Computed values

r²SCAN run on Cu1 In1 O5 P1 (Pnma, no. 62), at T = 600 K finished: lattice thermal conductivity κL = 2.4 W/(m·K), kL (no isotope scattering) = 2.4 W/(m·K), phonon thermal conductivity for a grain size of 100 nm = 2.0 W/(m·K), phonon thermal diffusivity Dph = 0.76 mm²/s, heat-capacity-weighted mean anharmonic linewidth relative to frequency (%) = 4.3